a free-standing (110) thin film of cubic zinc blende ZnO (space group F-43m), 10 cation layers thick (indexed on a 4.5 × 4.5 × 4.5 Å cell, 2×2 cell, with 6 H2O taken up on each face per 58 Å² cell) was studied in r2SCAN+rVV10 (remark: not checked against measurements), where its mean cation–OH bond distance for 1-fold coordinated OH at the surface equals 1.93 Å, its net Bader charge averaged over surface OH units each bonded to 1 metal ion equals -0.69 e, its mean d(M–OH) for surface OH bonded to 2 cations equals 2.10 Å, its avg. OH Bader charge (at the surface, bound to 2 cations) equals -0.68 e, its mean d(M–OH) for surface OH bonded to 3 cations equals 2.04 Å and its avg. OH Bader charge (at the surface, bound to 3 cations) equals -0.65 e.